Calculated properties

## bare Cu(111) vs. hydroxylated m-ZrO₂(-111), σ(μ-OH) = 4.5 nm⁻², initial uptake of HfCl4 after the inhibitor pyridine (100 Pa; a layer with a one-molecule gap in each cell wherever it stays), P_prec = 10 Pa
transition-state theory on r²SCAN+rVV10 (no better than guessing on published processes) results
remark: this method missed its lab check on sticking probabilities; first steps on ideal surfaces, not a film's selectivity; the limits are for a further step that takes 1 s or no time; this approach missed its lab check on selectivity; uptake on Cu(111) is rough; uptake on ZrO2 may be too high
lower bound on log10 of the ratio of uptake rates, Cu(111) to ZrO₂, at 150 °C: -7.9
lower bound on log10 of the ratio of uptake rates, Cu(111) to ZrO₂, at 250 °C: -9.4
lower bound on log10 of the ratio of uptake rates, Cu(111) to ZrO₂, at 350 °C: -7.2
upper limit of log10(R_Cu(111)/R_ZrO₂) for uptake at 150 °C: 0.0
upper limit of log10(R_Cu(111)/R_ZrO₂) for uptake at 250 °C: 0.0
upper limit of log10(R_Cu(111)/R_ZrO₂) for uptake at 350 °C: 0.0

## rutile TiO2 in P42/mnm, interstitial H, charge 0, spin 1/2, about C1 symmetry, nucleus: O with 3 Ti at 1.89 to 2.05 Å, 2.05 Å from the atom with the most spin
HSE06 results
remark: the sign means little, as η is near 1
oxygen-17 quadrupole coupling constant (QCC): 1.42 MHz
asymmetry parameter of the electric-field-gradient (EFG) tensor: 0.95

## the gas-phase reaction VBr4 → VBr3 + Br
r²SCAN-D4//PBE0-D3(BJ) results
remark: the program warned about an electronic state
BDE at 298 K: 275.3 kJ/mol

## α-PbO₂-type TiO₂ supercell (8 formula units) containing 1 Ge on the Ti sublattice, cell relaxed at zero pressure
LDA results
remark: the same calculation in r2SCAN+rVV10 missed its lab check; these methods wrongly put other TiO2 phases below rutile; the α-PbO2-type cell's phonons weren't tested
energy relative to rutile: -31.9 meV per formula unit

## otherwise hydrogen-terminated Ge(110) surface, band of the Si-Si stretch of SiH3 bonded to Si (mixed with the Ge-Si stretch of SiH2 bonded to Ge and Si; one mode per cell) at the reacting site after the step Si2H6(g) → Si2H5* + H* (at two bonded surface atoms (bare Ge and bare Ge)), supercell cross-section 1.4 nm²
r²SCAN+rVV10 results
remark: the product may have lower forms
average bond length for the stretching mode: 2.338 Å
bond-parallel Cartesian force constant k∥ between the two bonded atoms: 9.5 eV/Å²
participation of the named motion in the band: 64 %

## gaseous B(O)H, name: hydridooxoboron
B2GP-PLYP-D3(BJ)//ωB97X-D3(BJ) results
remark: not checked against measurements
VIE: 13.59 eV
first adiabatic ionization energy: 13.20 eV

## TlSr in Pm-3m, r2SCAN-relaxed structure
r2SCAN results
ρλ at constant λ: 13.7 ×10⁻¹⁶ Ω m²

## gaseous SbMe2(SMe)⁺, doublet, cation of: (methanethiolato)dimethylantimony
ωB97X-D3(BJ) results
Hirshfeld charge on Sb: 0.58 e
Hirshfeld charge on each CH3 ligand: 0.11 e
Hirshfeld charge on the methanethiolato ligand: 0.21 e
Hirshfeld ρs(Sb): 0.51
Hirshfeld spin population per CH3 ligand: 0.09
Hirshfeld spin population on the methanethiolato ligand: 0.30